- a free-standing (011) film of 16 cation layers cut from monoclinic (P21/c) HfO2, bare: one-shot HSE06 on r2SCAN+rVV10 orbitals and geometries (remark: not checked against measurements; the k-mesh can miss a band edge) ionization energy averaged over both surfaces 7.11 eV, mean of the top- and bottom-surface EAs 1.60 eV, theoretical bandgap (counting any surface states) 5.50 eV
- slab model of the orthorhombic Pca21 Hf$_{0.5}$Zr$_{0.5}$O$_2$ (011) surface (free-standing, 8 cation layers), polar axis c, Hf and Zr in alternate planes, with 1 NH3 taken up on each face per 37 Å² cell: r2SCAN+rVV10 (remark: the same calculation in HSE06 missed its lab check; it may have no barrier to the lower form; sensitive to the arrangement of H; only metastable; the k-mesh can miss a band edge) E$_{vac}$ − E$_{VBM}$(bulk) at the positive polar surface 5.54 eV, bulk-referenced IP on the negative side of the polarization 7.62 eV
- vacuum-separated ZrO$_2$ (001) slab containing 6 cation planes and constructed from the nonpolar orthorhombic structure (space group Pbcn), indexed on a 5.0 × 5.6 × 5.2 Å cell, with 2 H2O taken up on each face per 28 Å² cell: one-shot HSE06 on r2SCAN+rVV10 orbitals and geometries (remark: this method missed its lab check; the Pbcn crystal isn't quite a minimum; it may have no barrier to the lower form; sensitive to the arrangement of H; only metastable; the k-mesh can miss a band edge) IP (bulk VBM, average of both sides) 7.62 eV
- isolated slab of 8 cation layers cleaved from bulk Fm-3m fluorite CeO$_2$ parallel to (110), with 1 NH3 taken up on each face per 42 Å² cell: r2SCAN+rVV10 (remark: not checked against measurements; sensitive to the arrangement of H; the k-mesh can miss a band edge) ionization energy averaged over both surfaces 4.55 eV, mean of the top- and bottom-surface EAs 2.70 eV, theoretical bandgap (counting any surface states) 1.85 eV
- free-standing (100) film of 6 cation layers cut from body-centred tetragonal (P42/mnm) AlN, indexed on a 5.3 × 5.3 × 3.1 Å cell, bare: r2SCAN+rVV10 (remark: the same calculation in HSE06 missed its lab check; the k-mesh can miss a band edge) IP (bulk VBM, average of both sides) 6.22 eV